Simulation summary

- GaN(101̄0) with one OH on each top Ga and one H on each top N, after adsorption of 2.0 HF per nm², A = 0.99 nm² per surface cell: r2SCAN+rVV10 (remark: a rebuilt layer, which a real surface needn't reach; from a provisional projection) ICOHP(H-O), mean for added H bonded to 1 O -9.31 eV, mean hydrogen–oxygen bond order (ICOBI) for added hydrogen bound to 1 O 0.74
- m-WO₃(001), initially bare, θ(HBr) = 5.5 nm⁻², A = 1.08 nm² per surface cell: r2SCAN+rVV10 (remark: from a provisional projection) ICOHP(H-O), mean for added H bonded to 1 O -8.03 eV, mean hydrogen–oxygen bond order (ICOBI) for added hydrogen bound to 1 O 0.64
- initially clean anatase TiO₂(001) after adsorption of 1.6 HBr/nm², A = 1.28 nm² per surface cell: r2SCAN+rVV10 (remark: a rebuilt layer, which a real surface needn't reach; from a provisional projection; the starting surface has a lower form) ICOHP(H-O), mean for added H bonded to 1 O -9.24 eV, mean hydrogen–oxygen bond order (ICOBI) for added hydrogen bound to 1 O 0.74